gas-phase reaction Ir(hfac)(chd) → Ir(chd) + hfac, chd: 1,3-cyclohexadiene, hfac: hexafluoroacetylacetonato / a collision-limit estimate on PBE0-D3(BJ) (remark: not checked against measurements) / log10 of the upper-bound first-order rate constant (s⁻¹) in the high-pressure limit at 200 °C: -36.5 / log10 of the upper-bound first-order rate constant (s⁻¹) in the high-pressure limit at 300 °C: -26.3 / log10 of the upper-bound first-order rate constant (s⁻¹) in the high-pressure limit at 400 °C: -19.1
gaseous MoEt4 / ωB97M-V//PBE0-D3(BJ) / spin multiplicity of the ground state: 3
an isolated pair of neutral Be and Ga atoms, lowest electronic state found, spin-unrestricted / scalar-relativistic ωB97M-V (remark: unlike r2SCAN's) / Nα − Nβ at R = 0.7 Å: 1 / Nα − Nβ at R = 1.8 Å: 1
P21/c phase of HfO2, clamped to the polar phase's (011) plane at -2% biaxial strain, in its own lowest orientation / HSE06 on r2SCAN+rVV10 geometries (remark: not checked against measurements) / E_HOMO − E_HOMO(polar Pca2_1 film), anion-aligned: -0.08 eV / conduction-band offset relative to the polar Pca21 film (anion-aligned): -0.28 eV
thermal ALD of Ni2Si on Ni-terminated δ-Ni2Si(100) (axes b < a < c) from Ni(iPr-dad)2, then SiH3Cl, doses: 10 Pa for 2 s then 100 Pa for 10 s, with 5 s purges, iPr-dad: 1,4-diisopropyl-1,4-diazabutadiene / a mean-field microkinetic model on optB88-vdW//rev-vdW-DF2 (worse than guessing on published processes) (remark: this model missed its lab check; growth from the precursor alone may be false; the model has no sink for the precursor's carbon, so any that stays limits growth; some by-products' volatility is assumed; saturation is unsure, as dense layers rebuild the surface; self-limited growth, off the film's composition, with solid C favoured; not yet steady) / net growth per cycle (GPC) of Ni at 200 °C: 0.89 atoms/nm² / net growth per cycle (GPC) of Si at 200 °C: 1.8 atoms/nm²
Al at the (10-13)[1-210] symmetric tilt grain boundary in hcp Ru, one solute atom per 0.67 nm² / r2SCAN (remark: only its sign was checked against measurements; the host has moments that may be an artifact) / change in ideal work of separation per segregant atom, Rice-Wang thermodynamic model, segregant at its most favourable site on either fracture surface (negative if embrittling): -0.74 eV / solute-induced change in work of separation, with the solute at its most stable site on either fracture surface: -0.18 J/m²
amorphous SiO2 with 4.1 OH groups/nm², surface O atom (bonded to H and Si, and to Mo of the adsorbate; donating an H bond to O; 0.9 Å below the adsorbate-free surface's top heavy atom) beside reacted Mo(NMe2)4 (turned into C8H25MoN4 (with H from the slab, on O)), coverage 0.69 per nm² / PBEsol ΔSCF on r2SCAN+rVV10 geometries (remark: its lab check passed, but had no case like this; one small patch, and a learned potential made the glass; the surface is metastable, as it has a lower form; other products may be lower) / O 1s XPS binding energy referred to the vacuum level of the surface before adsorption and calibrated to a single measured peak: 537.90 eV / oxygen 1s core-electron binding energy shift (ΔCEBE) from the same level in the substrate: -0.26 eV
surface reaction Al(CH3)2* + RuF5* ⟶ Al(CH3)2F* + RuF4* on the Al-terminated RuAl(100) slab / r2SCAN+rVV10//rev-vdW-DF2 (remark: the same calculation in rev-vdW-DF2 missed its lab check; a lower minimum lies just before the saddle) / ΔE‡ from the separately adsorbed reactants: 0.38 eV
C2H4 on clean C54-TiSi2(001), coverage 0.64 per nm², intact / r2SCAN+rVV10 (remark: the thin slab distorts; the surface is metastable, as it has a lower form) / surface deformation energy: 0.28 eV / adsorbate preparation energy: 3.28 eV / interaction energy of the deformed adsorbate and surface: -5.20 eV / dispersion component of the adsorption energy from the nonlocal correlation functional: -0.24 eV / ΔE_ZPE on adsorption: 0.03 eV / highest harmonic wavenumber of the adsorbate: 3013 cm⁻¹
reaction of adsorbed EtCp with adsorbed O to form cyclo[C(CHCH3)CHCHCHCH]* and OH* on the Ir(211) surface / rev-vdW-DF2 (remark: not checked against measurements) / reaction energy for separately adsorbed reactants and products: -0.24 eV
reaction Co(CO)3(NO)(g) + Al(CH3)3(g) → CoAl(s) + HCN(g) + 4 CO(g) + 5/2 H2(g) + CH3(g) / r2SCAN+rVV10//rev-vdW-DF2 (remark: this method missed its lab check, putting depositions too far uphill) / ΔEel for the reaction: 4.91 eV / Gibbs reaction energy at 200 °C, all gases at 1 bar each: 0.26 eV / Gibbs reaction energy at 300 °C, all gases at 1 bar each: -0.55 eV / Gibbs reaction energy at 400 °C, all gases at 1 bar each: -1.36 eV
the gas-phase dissociation CoHF⁺ → CoH + F⁺ / ωB97M-V//ωB97X-D3(BJ) (remark: not checked against measurements; spin-contaminated) / 0 K dissociation energy: 11.83 eV
the reaction Mo(CH3NCH2)(N(CH3)2)3* → Mo(N(CH3)2)3* + CH3NCH2* on Mo(321) / optB88-vdW//rev-vdW-DF2 (remark: this method puts whole depositions too far uphill) / reaction energy for separately adsorbed reactants and products: -1.62 eV
Rh(CH3NC(CH3)NCH2)(CO)2 adsorbate on the Rh(111) slab / rev-vdW-DF2 (remark: a bond is so stretched that an adsorbate may be little more than its pieces; a ligand is bound by another atom than usual) / intra-adsorbate Rh–N bond length: 2.13 angstrom / longest C-O bond length in the adsorbate: 1.23 angstrom
solid W(C5H12N2S)(CO)5 (C5H12N2S has SMILES CN(C)C(=S)N(C)C), molecular crystal, space group P21/c, 4 formula units per primitive cell / rev-vdW-DF2 / volumetric mass density: 2.162 g/cm³ / unique-axis length: 10.615 angstrom / lowest optical phonon frequency at Γ: 21 cm⁻¹
polar o-phase (Pca21) Hf0.5Zr0.5O2 containing uncompensated O vacancies at a site concentration of 1.56%, (001) film at -2% biaxial strain, one quasi-random Hf16Zr16O63 cell, single domain, axis 1 the long one and 3 along the polarization as counted from fluorite / LDA (remark: not checked against measurements) / C44: 93 GPa / C55: 107 GPa / C66: 154 GPa
amorphous InGaZnO4 of low density (5.53 g/cm³), Ga atom (neighbours O at 1.84, 1.86, 1.88 and 1.88 Å; nearest metal In at 3.06 Å; 2.42 Å from the defect) at an O vacancy holding two H (charge +1; as two H on metals; the missing O was bonded to 2 In, 1 Ga and 1 Zn; nearest metals Ga at 1.7 Å, Zn at 2.0 Å, In at 2.6 Å, In at 2.9 Å and Ga at 3.1 Å) / r2SCAN (remark: a learned potential made the glass; the structure isn't a minimum in HSE06; this method's Ga and In couplings were 30 to 70% too small in two measured radicals; the isotropic part lacks core polarization; this form is never the stable one in HSE06) / isotropic average Tr(A)/3 of the ⁶⁹Ga hyperfine tensor: -55.5 MHz / gallium-69 principal hyperfine value of least magnitude: -53.3 MHz / principal ⁶⁹Ga HFCC (middle in magnitude): -55.6 MHz / ⁶⁹Ga hyperfine coupling Azz (largest-magnitude principal value): -57.7 MHz
Sn-on-Al substitutional defect at a CsCl-type NiAl Σ5 (310)[001] symmetric tilt CSL boundary, 1.29 solute atoms per nm² / r2SCAN / shortest Sn–Ni interatomic distance: 2.65 angstrom / shortest Sn–Al interatomic distance: 2.92 angstrom / expansion normal to the boundary relative to the clean boundary: 0.05 angstrom
SiO2/Si(001) interface, Si dangling bond (backed by three Si, a model of the Pb1 centre) with Sb in place of the Si near the interface, 0.7 Å into the Si from interface 2 / HISS (remark: one site in one model; shallow levels aren't counted) / charge state of lowest formation energy over the whole Si band gap: 0.00 e
O vacancy that has trapped two H in amorphous In–Ga–Zn oxide of composition In:Ga:Zn = 3:2:1, mean over sites / HSE06 (relaxed in HSE06) + transition-state theory with r2SCAN prefactors (remark: a learned potential made the glass; not checked against measurements; in r2SCAN it would probably ionise first at some sites) / log10 of the rate per second for two H on metal sites converting to one H on metal and a hydroxyl, lowest-barrier path, charge 0, at 100 °C: -3.8 / log10 of the rate per second for two H on metal sites converting to one H on metal and a hydroxyl, lowest-barrier path, charge 0, at 250 °C: 1.0 / log10 of the rate per second for two H on metal sites converting to one H on metal and a hydroxyl, lowest-barrier path, charge 0, at 400 °C: 3.7
amorphous In-Ga-Zn oxide (In:Ga:Zn = 1:3:2), O atom (neighbours Ga at 1.83 Å (which has 4 O), Zn at 1.95 Å (4 O), Zn at 1.95 Å (4 O)), defect-free, quenched sample 5 / HSE06 ΔSCF on r2SCAN geometries (remark: not checked against measurements; a learned potential made the glass) / O 1s binding energy relative to the average for oxygen in the defect-free film: -0.36 eV
gas-phase dissociative ionization e⁻ + dmbd → CH3C(CH2)CCH2 + CH3⁺ + 2 e⁻, parent molecule: 2,3-dimethyl-1,3-butadiene / PBE0-D3(BJ)//ωB97X-D3(BJ) / thermodynamic threshold energy at 0 K: 13.70 eV
non-crystalline In-Ga oxide of metal composition In:Ga = 1:1, In atom (bonded to 7 O at 2.12 to 2.40 Å), defect-free, quenched sample 4 / LAK on r2SCAN geometries (remark: such values missed their lab check, which had only other elements; a learned potential made the glass) / C_Q(¹¹⁵In): -186 MHz
reaction Ni(dmap)2(g) + SiH4(g) → NiSi(s) + 2 CH3N(CH3)CH2C(CH3)O(g) + 3 H2(g), dmap: 1-dimethylamino-2-propoxide / optB88-vdW//rev-vdW-DF2 (remark: this method missed its lab check, putting depositions too far uphill) / ΔEel for the reaction: 0.09 eV / Gibbs reaction energy at 200 °C, all gases at 1 bar each: -2.66 eV / Gibbs reaction energy at 300 °C, all gases at 1 bar each: -3.15 eV / Gibbs reaction energy at 400 °C, all gases at 1 bar each: -3.65 eV
a-InGaZnO (In:Ga:Zn = 5:1:3), O atom (bonded to 1 Ga and 3 Zn; 3.72 Å from the defect) at interstitial H (charge +1; as a hydroxyl; nearest metals Ga at 2.4 Å, Zn at 2.5 Å, Zn at 2.6 Å, Zn at 3.1 Å and Ga at 3.2 Å) / LAK on r2SCAN geometries (remark: such values missed their lab check; a learned potential made the glass; includes a lasting rearrangement of the glass) / nuclear quadrupole coupling constant C_Q of ¹⁷O: 1.44 MHz
Si + I system (two neutral atoms in free space), lowest electronic state found, head-on collision, by centre-of-mass energy / scalar-relativistic r2SCAN (remark: not checked against measurements) / apsis of the collision at 1 eV: 1.866 angstrom / apsis of the collision at 3 eV: 1.790 angstrom / apsis of the collision at 10 eV: 1.624 angstrom / apsis of the collision at 30 eV: 1.393 angstrom / apsis of the collision at 100 eV: 1.075 angstrom / apsis of the collision at 300 eV: 0.808 angstrom
CH3NCH2 on N/Ti-terminated TiN(100) / rev-vdW-DF2 / zero-point energy change on adsorption (ΔZPE): 0.04 eV / q_Bader(ads): -0.14 e / ΔΦ_ads at an area of 1.07 nm² per adsorbate: -0.45 eV / highest harmonic vibrational frequency of the adsorbate: 3079 cm⁻¹
O atom in an interstitial site at the Σ5 (310) symmetric tilt grain boundary with tilt axis [001] in L12 Al3Sc, one solute atom per 1.06 nm² / RPBE (remark: not checked against measurements) / segregation energy at the most stable site, relative to an interstitial site in bulk Al3Sc (negative = favourable): -0.80 eV
antipolar orthorhombic (Pbca) Hf0.5Zr0.5O2 with Gd on 6.25% of the cation sites and compensating vacancies on 1.56% of the O sites, clamped to the polar phase's (111) plane at 0% biaxial strain, in its own lowest orientation, one quasi-random Hf15Zr15Gd2O63 cell / r2SCAN+rVV10 / volume/cation: 33.74 Å3 / average in-plane normal stress, (σ1 + σ2)/2, tension positive: 0.3 GPa
gas-phase dissociative ionization e⁻ + Cu(OH)(dmap) → Cu(OH) + dmap⁺ (rearranged) + 2 e⁻, dmap: 1-dimethylamino-2-propoxo / ωB97M-V//ωB97X-D3(BJ) (remark: not checked against measurements) / thermodynamic threshold energy at 0 K: 8.03 eV
AlMe2Cl adsorbed on hydroxylated wurtzite ZnO(0001), with 5.6 bridging OH per nm², coverage 0.92 per nm², intact / r2SCAN+rVV10 (remark: not checked against measurements; the slab has an unscreened polarization field; counts from the monomer, though the vapour can be largely dimers; at best metastable, as a reacted form is lower in r2SCAN+rVV10; a bond of the surface opens) / ΔE_ads (negative means binding): -3.19 eV
electron-attachment-induced cleavage of vapor-phase TeO(OH)2 into neutral Te(OH)2 and the atomic oxygen anion / ωB97M-V//ωB97X-D3(BJ) (remark: not checked against measurements) / thermodynamic threshold energy at 0 K: 2.56 eV